Simulation summary

[DFT (r2SCAN)] tetragonal Ag3Au2 (#139), indium-on-silver substitution (next to 8 Ag and 4 Au), 1-in-15 replacement (remark: doubtful): substitution energy = -0.3 eV
[DFT (r2SCAN)] triclinic Ti3Pb2O8 (#2), antimony-on-lead substitution, 1-in-4 replacement: substitution energy = 1.2 eV